r²SCAN+U run on BiCrTiO6 in P42nm, at 600 K finished: cubic forces at classical thermal displacements percent of harmonic = 20, four phonon percent of heat carrying phonons scattering = 8, tunnelling percent of conductivity = 15
r²SCAN+rVV10 run on Ba2ScGaS5 in Cmc21, at 300 K finished: cubic forces at classical thermal displacements percent of harmonic = 19, four phonon percent of heat carrying phonons scattering = 6, tunnelling percent of conductivity = 5
r²SCAN run on Ca5MnP4 in Cm, at 300 K finished: cubic forces at classical thermal displacements percent of harmonic = 18, four phonon percent of heat carrying phonons scattering = 8, tunnelling percent of conductivity = 21
r²SCAN+U run on K3Ca2UO6 in C2/m, at 300 K finished: cubic forces at classical thermal displacements percent of harmonic = 17, four phonon percent of heat carrying phonons scattering = 6, tunnelling percent of conductivity = 5
r²SCAN run on SmKP2S6 in P2_1, #4, calculated at 300 K finished: cubic forces at classical thermal displacements percent of harmonic = 17, four phonon percent of heat carrying phonons scattering = 8, tunnelling percent of conductivity = 11
r²SCAN+U run on MnZn2TeO6 in C2/c, #15, calculated at 600 K finished: cubic forces at classical thermal displacements percent of harmonic = 22, four phonon percent of heat carrying phonons scattering = 10, tunnelling percent of conductivity = 12
r²SCAN run on SnAl2O4 in Ama2, #40, calculated at 300 K finished: cubic forces at classical thermal displacements percent of harmonic = 15, four phonon percent of heat carrying phonons scattering = 13, tunnelling percent of conductivity = 6
r²SCAN run on AcOBr (actinium oxybromide) in P4/nmm, #129, calculated at 300 K finished: cubic forces at classical thermal displacements percent of harmonic = 14, four phonon percent of heat carrying phonons scattering = 12, tunnelling percent of conductivity = 2